compound, symmetry, case, theory, remark, result
YCuMnGe2, I-4m2, +0.75% uniaxial strain along [110], GGA-PBEsol, -, volume 16.7 Å³/atom
Pt2CuIn, Cmmm, -, PET-MAD-S 1.6 (machine-learned potential), -, volume 15.5 Å³/atom
rhombohedral Sc-Ru-Pt compound Sc₂Ru₃Pt, "R-3m, rhombohedral", -, r²SCAN, -, bulk modulus 202 GPa
1T-VTe2, P-3m1, "-4.5% biaxial strain in the (0001) plane, other dimensions held", r2SCAN+rVV10, -, net moment 0.42 μB/atom
Sn4ZnTe5, I4, -, r²SCAN, -, volume 31.1 Å³/atom
cubic Li-Zr-Pd-Ga compound LiZrPdGa, "F-43m, cubic", -, PBE0, -, calculated smallest direct gap 2.278 eV
monoclinic barium tin oxide (Ba₂Sn₃O₈), "C2/m, monoclinic", under biaxial strain of -0.75% in the (001) plane, rigid-ion Morse (force field), -, "energy relative to the unstrained cell 0.788 meV/atom; mean in-plane stress, positive in tension -1.039 GPa"
RuPdZn2, Fm-3m, -, HISS, without LO-TO splitting, top optical phonon 226 cm-1
orthorhombic titanium vanadium silicide (Ti₂VSi₆), "C222, orthorhombic", -, PBEsol+DMFT, -, largest lasting moment of a d shell in the paramagnet 0.107 μB; largest instantaneous moment of a d shell 1.844 μB; mass enhancement of the quasiparticles 1.125
monoclinic Cd₅ZnS₄Te₂, "Cm, monoclinic", -, Stillinger-Weber (force field), -, shear modulus (Hill average) 33.24 GPa; Young's modulus (Hill average) 84.02 GPa; highest zone-centre vibration of the computed cell 406.6 cm⁻¹; Poisson's ratio (Hill average) 0.264; longitudinal speed of sound in a polycrystal 4.457 km/s; transverse speed of sound in a polycrystal 2.524 km/s
TiGeSi2O8, Immm, -, DSH, -, calculated band gap 4.99 eV
trigonal MoVS₃Se, "P3m1, trigonal", -, rVV10, without LO-TO splitting, top optical phonon 410 cm-1